{"formula": "trigonal Hf3ZrBi2As2", "sg": "P3m1", "case": "Si substituting for As (Si_{As}) (next to 6 Hf), 1 in 8", "xc": "PBEsol", "ΔE_sub [eV]": 0.6}
{"formula": "La2Rh4Ge3Si", "sg": "P-4m2", "case": "Ag substituting for Rh (site 1 of 3), 1 in 16", "xc": "r²SCAN+D3(BJ)-ATM", "ΔE_sub [eV]": 1.7}